Within HSE06, Co_Ge in rutile GeO2 in #136 (lowest-energy structure taken separately for each charge) (remark: the supercell may bias an open shell's anisotropy; not checked against measurements) is found to have a slope of the formation energy with tensile biaxial strain in the (001) plane (charge 0) of 61 meV/% and a slope of the formation energy with tensile strain under uniaxial stress along [100] (charge 0) of 17 meV/%. Within RPBE, the twin boundary on (50-52) in WC-type TaN (remark: not checked against measurements; a lower structure may exist) is found to have a work of separation of 2.71 J/m².